Calculated properties

When PdAu3 (213) (I4/mmm) is calculated with DFT (r2SCAN), the surface formation energy is 1.20 J m-2.